DFT results

1. YbMg2Bi2 (space group P-3m1, no. 164): r2SCAN+rVV10 σ_abs/V for a small spherical nanoparticle in water at λ = 400–700 nm 3.9 μm²/μm³, σ_abs/V for a small spherical nanoparticle in water at λ = 700–1350 nm 2.2 μm²/μm³
2. BaCaMg2Sn2 (space group P-3m1, no. 164): DFT (r2SCAN) σ_abs/V for a small spherical nanoparticle in water at λ = 400–700 nm 12 μm²/μm³, σ_abs/V for a small spherical nanoparticle in water at λ = 700–1350 nm 2.6 μm²/μm³
3. Au8Zn (space group Immm, no. 71): DFT (r2SCAN) σ_abs/V for a small spherical nanoparticle in water at λ = 400–700 nm 31 μm²/μm³, σ_abs/V for a small spherical nanoparticle in water at λ = 700–1350 nm 1.1 μm²/μm³
4. Ba3Ag2Sn2 (space group C2/m, no. 12): DFT (r2SCAN) σ_abs/V for a small spherical nanoparticle in water at λ = 400–700 nm 23 μm²/μm³, σ_abs/V for a small spherical nanoparticle in water at λ = 700–1350 nm 7.3 μm²/μm³